Calculated properties

the gas-phase dissociative ionization e⁻ + GaMe3(NMe3) → GaMe3 + NMe3⁺ + 2 e⁻; ωB97M-V//ωB97X-D3(BJ) (remark: not checked against measurements); 0 K thermochemical threshold energy: 8.60 eV
CH3NCH2 adsorbed on Si-terminated C54-TiSi2(111); optB88-vdW//rev-vdW-DF2 (remark: the same calculation in rev-vdW-DF2 missed its lab check on binding energies); ΔG of adsorption at 200 °C and a pressure of 10 Pa, harmonic adsorbate model: -0.33 eV; ΔG of adsorption at 300 °C and a pressure of 10 Pa, harmonic adsorbate model: -0.05 eV; ΔG of adsorption at 400 °C and a pressure of 10 Pa, harmonic adsorbate model: 0.22 eV
TaAs (I41md), free-standing 0.8 nm diameter [110] nanowire, 14 atoms per repeat, as Ta7As7; r2SCAN; proportion of bulk bonds up to 3.13 Å long missing from the unrelaxed as-cut structure: 29 %; fraction of undercoordinated atoms in the ideal bulk-cut structure: 86 %
the gas-phase dissociative ionization e⁻ + MoH2F2 → MoHF2⁺ + H + 2 e⁻; CCSD(T)//ωB97X-D3(BJ) (remark: not checked against measurements; a ground state's spin is unsure); 0 K thermochemical threshold energy: 11.56 eV
amorphous In-Ga-Zn oxide (In:Ga:Zn = 10:1:1), H atom (of a hydroxyl; nearest O at 0.992 and 1.69 Å; its O has In at 2.12 Å (which has 6 O), In at 2.12 Å (5 O)) at interstitial H (charge -1; as a hydroxyl; nearest metals In at 2.6 Å, In at 2.6 Å, In at 2.6 Å, In at 2.7 Å and In at 3.4 Å); LAK on r2SCAN geometries (remark: such values missed their lab check, which had only other elements; a learned potential made the glass; it may ionize in a larger cell; metals trap two of the electrons, and in HSE06 such forms are almost never as stable as charge +1); ²H QCC (C_Q): 0.208 MHz; asymmetry parameter of the nuclear quadrupole interaction: 0.10
SiOCH, modeled as methylated amorphous SiO2 with 2.8 Si-CH3 and 1.4 OH per nm², isopropanol adsorbed, 1.45 nm² cell; r2SCAN+rVV10 (remark: one patch of a glass that a learned potential made; the slab may have a lower form); Δμ_z of the cell on adsorption, with z along the outward normal and positive meaning positive end outward: 0.04 e Å; ΔE_ZPE of adsorption: 0.06 eV; molar entropy of adsorption (harmonic) at 250 °C and 1 bar: -167 J/(mol K)
AsH3 adsorbed on bare monoclinic HfO2(-111), coverage 0.76 per nm², intact; HSE06-D3//r2SCAN+rVV10 (remark: not checked against measurements); adsorption energy, defined as E(adsorbate/surface) − E(surface) − E(free adsorbate): -0.76 eV
gaseous IrMeF3⁻, triplet, anion of: trifluoro(methyl)iridium; ωB97X-D3(BJ); interatomic distance d(Ir-C): 2.060 angstrom; min. Ir-F distance (centre to ligand): 1.881 angstrom; center-to-ligand d_max(Ir–F): 2.018 angstrom; minimum C-Ir-F angle: 88 degrees; θ_max(C–Ir–F): 180 degrees; smallest ∠(F–Ir–F): 90 degrees